Calculated properties

| Compound | Method | Remark | Result |
|---|---|---|---|
| Mo((CH3)3CN)2(N(CH3)2)2 adsorbed on Si-terminated Mo3Si(110) | rev-vdW-DF2 | - | adsorption-induced change in zero-point energy 0.07 eV; q_ads (Bader) -1.66 e |
| NiI₂ adsorbed on the Al-terminated NiAl(100) surface | rev-vdW-DF2 | - | adsorption-induced change in zero-point energy 0.02 eV; q_ads (Bader) -2.34 e; ΔΦ_ads at an area of 1.0 nm² per adsorbate 0.44 eV; upper end of the adsorbate's harmonic vibrational spectrum 204 cm^-1 |
| SiH₃N(CH₃)₂(ads) on Ti₅Si₃(0001) with Si/Ti termination | rev-vdW-DF2 | the program warned about an electronic state | adsorption-induced change in zero-point energy 0.03 eV; q_ads (Bader) -0.87 e; ΔΦ_ads at an area of 1.44 nm² per adsorbate -0.26 eV; upper end of the adsorbate's harmonic vibrational spectrum 3023 cm^-1 |
| SiClF₃(ads) on CoSi₂(110) with Co/Si termination | rev-vdW-DF2 | - | adsorption-induced change in zero-point energy 0.02 eV; q_ads (Bader) -0.05 e; ΔΦ_ads at an area of 1.21 nm² per adsorbate -0.09 eV; upper end of the adsorbate's harmonic vibrational spectrum 965 cm^-1 |
| Ni(CO)4 adsorbed on Al-terminated Ni2Al3(10-11) | rev-vdW-DF2 | - | adsorption-induced change in zero-point energy -0.03 eV; q_ads (Bader) -4.81 e; ΔΦ_ads at an area of 1.21 nm² per adsorbate 0.83 eV; upper end of the adsorbate's harmonic vibrational spectrum 1994 cm^-1 |
| adsorbed HCl on θ-CuAl₂(101) with mixed Al/Cu termination | rev-vdW-DF2 | - | adsorption-induced change in zero-point energy 0.01 eV; q_ads (Bader) -0.11 e; ΔΦ_ads at an area of 1.41 nm² per adsorbate 0.16 eV; upper end of the adsorbate's harmonic vibrational spectrum 2324 cm^-1 |
| AlCp adsorbed on Al/Ru-terminated RuAl(110) | rev-vdW-DF2 | an adsorbate's ring lies on the surface, and has nearly left its metal | adsorption-induced change in zero-point energy -0.02 eV; q_ads (Bader) 0.44 e; ΔΦ_ads at an area of 1.01 nm² per adsorbate -0.71 eV; upper end of the adsorbate's harmonic vibrational spectrum 3086 cm^-1 |
| MoOI adsorbed on Si-terminated Mo5Si3(110) | rev-vdW-DF2 | - | adsorption-induced change in zero-point energy 0.03 eV; q_ads (Bader) -0.95 e; ΔΦ_ads at an area of 1.01 nm² per adsorbate -0.34 eV; upper end of the adsorbate's harmonic vibrational spectrum 460 cm^-1 |